Simulation summary

PBEsol ΔSCF on r2SCAN+rVV10 geometries gives a Ni atom (in C3NiO3; bonded to 3 C, and to Si and 2 Ni of the surface) of reacted Ni(CO)4 (split into C3NiO3 (on Ni and Si) and CO (on Ni)) on bare Pnma-NiSi(010) (shortest cell edge along b) (θ = 0.89 nm⁻²) (remark: its lab check passed, but had no case like this; the thin slab distorts; the surface is metastable, as it has a lower form; other products may be lower; less sure for a transition metal in a compound) a binding energy offset of the nickel 2p3/2 photoemission peak from the substrate's own peak of 0.48 eV.